DFT results

Substitutional Re on the Cd site in stannite Cu2CdSiTe4 (space group #121) (1 in every 4 substituted) was studied in MS0 (remark: doubtful: it includes the strain energy of another functional's geometry), where its ΔE_sub equals 4.23 eV. CaPtSi (space group Pnma) was studied in r2SCAN, where its volume per atom equals 18.6 Å³/atom. Within HSE06, Ti7AgC8 (space group #69) (closely spaced impurity pair) (remark: doubtful: it includes the strain energy of another functional's geometry) is found to have a pairwise interaction energy ΔE_int (positive = repulsive) of -0.037 eV. Within r2SCAN, Zr substituting for Ta in TaPd5Al (space group P4/mmm) (1 in 4) is found to have an electronic density of states near the Fermi level (within about 0.4 eV) of 0.229 states/eV per atom. a Sc2ZrGa2(100) slab (space group #127) (11.4-Å-thick slab) was studied in HISS, where its calculated band gap equals 0.00 eV. Within HSE03, the (10-10) surface of Ba2Al (space group P-62m) (22.7 Å film) (remark: doubtful: it includes the strain energy of another functional's geometry) is found to have a surface formation energy of 0.35 J m⁻². Within LDA, substitutional Fe on the Co site in Hf3Co2Zn3 (space group #157) (1 in every 6 substituted) (remark: doubtful: it includes the strain energy of another functional's geometry) is found to have a ΔE_sub of 0.35 eV. MoAl (space group #129) was studied in PET-OMAD-S (machine-learned potential), where its formation energy from the elements equals -0.23 eV/atom. Within HSE06, a neutral Fe antisite on the Al site (14-fold site) in ZrFe4Al8 (space group #12) (26-atom supercell) is found to have an electronic density of states near the Fermi level (within about 0.4 eV) of 0.316 states/eV per atom, a spin polarization near the Fermi level of -19.81 %, a total magnetization of the cell of 20.38 Bohr magnetons and a highest spin moment of any atom of 3.126 Bohr magnetons. Within PET-OMAD-S (machine-learned potential), the (010) surface of LaAu3As2 (space group P-1) (14.1 Å film) (remark: doubtful) is found to have a surface formation energy of 0.38 J m⁻². a Ba2SnBi2(001) slab (space group #71) (5.1-Å-thick slab) was studied in HISS, where its work function Φ equals 1.89 eV. The (11-20) surface of MgHgBeS3 (space group P3m1) (5.8 Å film) was studied in PBEsol, where its surface formation energy equals 0.34 J m⁻². Within r2SCAN, a neutral Mg vacancy (4-fold site) in Mg3CdSn2O8 (space group C2/m) (28-atom cell, from the pure elements) is found to have an energy of formation of 8.80 eV. Within LDA, UAgCu4 (space group #216) (remark: not the ground state) is found to have an electronic density of states near the Fermi level (within about 0.4 eV) of 1.568 states/eV per atom, a spin polarization near the Fermi level of 67.13 % and a highest spin moment of any atom of 1.223 Bohr magnetons. Within LDA, a CsGaP(100) slab (space group #71) (7.7-Å-thick slab) is found to have an E_vac − E_VBM of 3.63 eV. an In2B2PAs3(010) slab (space group #8) (9.3-Å-thick slab) was studied in r2SCAN, where its average nearest-neighbour interatomic distance equals 2.177 angstrom, its separation of the film's two opposite outermost atomic planes equals 8.663 angstrom and its minimum distance between any two atoms equals 1.921 angstrom. Within TM, Ag2GeSTe2 (space group #36) (remark: doubtful: it includes the strain energy of another functional's geometry) is found to have a formation energy from the elements of 0.00 eV/atom. A neutral missing In atom (site 4 of 5) in In5GaP3As3 (space group #8) (36-atom supercell) was studied in r2SCAN, where its average outward relaxation of the first-neighbor shell around the defect equals -0.132 angstrom and its largest host-atom relaxation distance equals 0.249 angstrom. a BaPdS2(110) slab (space group #63) (11.3-Å-thick slab) was studied in LDA (remark: doubtful: it includes the strain energy of another functional's geometry), where its surface formation energy equals 0.45 J m⁻². Within MACE-MPA-0 (machine-learned potential), Ag5BiTe6 (space group #12) is found to have a volume per atom of 26.9 Å³/atom. Substitutional Na on the Li site in LiO8 (space group #2) (1 in every 4 substituted) was studied in r2SCAN+D3(BJ), where its a-axis lattice constant equals 4.046 angstrom, its b lattice parameter equals 4.923 angstrom, its c-axis lattice parameter equals 4.984 angstrom, its mean distance between the dopant and its 6 nearest neighbours equals 2.319 angstrom and its lattice volume change on a per-atom basis equals 5.545 %. Ag7Sn (space group #71) was studied in PBEsol, where its calculated band gap equals 0.00 eV. A neutral Hg vacancy in Cd2HgZnS4 (space group I-4) (32-atom cell) was studied in r2SCAN, where its average outward relaxation of the first-neighbor shell around the defect equals -0.087 angstrom and its largest host-atom relaxation distance equals 0.112 angstrom. a TaNb2O6(100) slab (space group #136) (9.8-Å-thick slab) was studied in optB88-vdW, where its electron affinity (EA) equals 4.80 eV.